First-principles data

crystal, space group, method, result
LuCuZn2Te3Se, R3m, r²SCAN+rVV10, density 6.56 g/cm³; energy above competing phases 41 meV/atom; cohesive energy 3.62 eV/atom
Cs2PdI2Cl4(110) surface, I4/mmm, r²SCAN+rVV10, surface energy 0.28 J/m²
ordered Cd0.75Zn0.25S, Pmn21, G0W0 from r²SCAN (with r²SCAN's spin-orbit coupling added), calculated least direct gap by G0W0 with spin-orbit coupling 2.69 eV; calculated excess of the least direct gap over the band gap by G0W0 with spin-orbit coupling 0.00 eV
NaInSn3Ge2, P21212, r2SCAN meta-GGA, bulk modulus 43 GPa